Calculated properties

formula & space group & theory & lowest optical-branch frequency at the BZ center (negative for an imaginary mode) [cm⁻¹] & mean electronic dielectric constant ε$_∞$ & direction-averaged n(0) & Δn (n$_e$ − n$_o$) \\
\hline
In$_6$MoO$_{12}$ & R$\bar{3}$ & r²SCAN+D3(BJ) & 71.42 & 5.179 & 2.276 & -0.082 \\